First-principles data

| crystal | space group | method | result |
|---|---|---|---|
| In2Pd6P | P-62m, hexagonal | DFT-r2SCAN | states at the Fermi level per eV per atom of its element (Pd 4d) 0.22; states at the Fermi level per eV per atom of its element (In 5s) 0.095; states at the Fermi level per eV per atom of its element (In 5p) 0.32; states at the Fermi level per eV per atom of its element (P 3p) 0.43 |
| Sn6AuAg3 | P21/c, monoclinic | DFT-r2SCAN | states at the Fermi level per eV per atom of its element (Ag 4d) 0.063; states at the Fermi level per eV per atom of its element (Au 5d) 0.094; states at the Fermi level per eV per atom of its element (Sn 5s) 0.084; states at the Fermi level per eV per atom of its element (Sn 5p) 0.50 |
| Ti8CuBi2 | C2/m | DFT-r2SCAN | states at the Fermi level per eV per atom of its element (Ti 3d) 0.82; states at the Fermi level per eV per atom of its element (Cu 3d) 0.052; states at the Fermi level per eV per atom of its element (Bi 6s) 0.008; states at the Fermi level per eV per atom of its element (Bi 6p) 0.079 |
| KSrFeCmO6 | F-43m | r2SCAN+U | states at the Fermi level per eV per atom of its element (Sr 4d) 0.001; states at the Fermi level per eV per atom of its element (Fe 3d) 0.001; states at the Fermi level per eV per atom of its element (Cm 6d) 0.00; states at the Fermi level per eV per atom of its element (Cm 5f) 0.12; states at the Fermi level per eV per atom of its element (O 2p) 0.044 |
| Ni4Pt7 | P-1 | DFT-r2SCAN | states at the Fermi level per eV per atom of its element (Ni 3d) 0.91; states at the Fermi level per eV per atom of its element (Pt 5d) 0.68 |
| Sn4Pd2Ba3 | C2/m, monoclinic | DFT-r2SCAN | states at the Fermi level per eV per atom of its element (Ba 5d) 0.42; states at the Fermi level per eV per atom of its element (Pd 4d) 0.24; states at the Fermi level per eV per atom of its element (Sn 5s) 0.030; states at the Fermi level per eV per atom of its element (Sn 5p) 0.60 |
| Cu2ZrGa | Fm-3m | DFT-r2SCAN | states at the Fermi level per eV per atom of its element (Cu 3d) 0.075; states at the Fermi level per eV per atom of its element (Zr 4d) 0.64; states at the Fermi level per eV per atom of its element (Ga 4s) 0.010; states at the Fermi level per eV per atom of its element (Ga 4p) 0.18 |
| ordered Sr0.5Ca0.5GaAl | P-3m1, trigonal | DFT-r2SCAN | states at the Fermi level per eV per atom of its element (Sr 4d) 0.29; states at the Fermi level per eV per atom of its element (Ca 3d) 0.25; states at the Fermi level per eV per atom of its element (Ga 4s) 0.004; states at the Fermi level per eV per atom of its element (Ga 4p) 0.41; states at the Fermi level per eV per atom of its element (Al 3p) 0.16 |
| Ag2Ca2Ge | C2/m, monoclinic | DFT-r2SCAN | states at the Fermi level per eV per atom of its element (Ca 3d) 0.56; states at the Fermi level per eV per atom of its element (Ag 4d) 0.079; states at the Fermi level per eV per atom of its element (Ge 4s) 0.029; states at the Fermi level per eV per atom of its element (Ge 4p) 1.06 |
| SnCuU | P63/mmc, hexagonal | DFT-r2SCAN | states at the Fermi level per eV per atom of its element (U 6d) 0.31; states at the Fermi level per eV per atom of its element (U 5f) 0.52; states at the Fermi level per eV per atom of its element (Cu 3d) 0.045; states at the Fermi level per eV per atom of its element (Sn 5s) 0.005; states at the Fermi level per eV per atom of its element (Sn 5p) 0.12 |
| In7MgSr2 | P-4m2, tetragonal | DFT-r2SCAN | states at the Fermi level per eV per atom of its element (Sr 4d) 0.22; states at the Fermi level per eV per atom of its element (In 5s) 0.054; states at the Fermi level per eV per atom of its element (In 5p) 0.22 |
| Rh2LaP | Cmcm, orthorhombic | DFT-r2SCAN | states at the Fermi level per eV per atom of its element (La 5d) 0.39; states at the Fermi level per eV per atom of its element (La 4f) 0.064; states at the Fermi level per eV per atom of its element (Rh 4d) 0.44; states at the Fermi level per eV per atom of its element (P 3p) 0.25 |
| Pt15Pd4Ru | P4/mmm, tetragonal | DFT-r2SCAN | states at the Fermi level per eV per atom of its element (Ru 4d) 1.36; states at the Fermi level per eV per atom of its element (Pd 4d) 1.66; states at the Fermi level per eV per atom of its element (Pt 5d) 1.55 |
| BiRhLa | P-62m, hexagonal | DFT-r2SCAN | states at the Fermi level per eV per atom of its element (La 5d) 0.28; states at the Fermi level per eV per atom of its element (La 4f) 0.041; states at the Fermi level per eV per atom of its element (Rh 4d) 0.48; states at the Fermi level per eV per atom of its element (Bi 6s) 0.077; states at the Fermi level per eV per atom of its element (Bi 6p) 0.29 |
| MnTiGe | P-62m, hexagonal | DFT-r2SCAN | states at the Fermi level per eV per atom of its element (Ti 3d) 0.50; states at the Fermi level per eV per atom of its element (Mn 3d) 0.33; states at the Fermi level per eV per atom of its element (Ge 4s) 0.007; states at the Fermi level per eV per atom of its element (Ge 4p) 0.18 |
| Zn2TiMg | Fm-3m, cubic | DFT-r2SCAN | states at the Fermi level per eV per atom of its element (Ti 3d) 1.20; states at the Fermi level per eV per atom of its element (Zn 3d) 0.011 |